First-principles data

crystal & space group & system & method & result \\
\hline
NbYSe₄ & No. 187 & at the lattice parameters of ScNbSe₄ & PBE+D3(BJ) & lowest optical phonon at the zone centre (negative if imaginary) 18.95 cm⁻¹ \\
Ag₂Ta & No. 139 & under 9 GPa pressure & PET-OMat-S (machine-learned potential) & volume 16.6 Å³ per atom \\